DFT results

Compound  Symmetry  Case  Theory  Remark  Highest phonon wavenumber at q = 0 (without LO–TO splitting) [cm-1]
rhombohedral Ba₂Pt₂Zn  R3̄m  fixed Ba₂Rh₂Zn cell  r2SCAN meta-GGA  without LO-TO splitting  166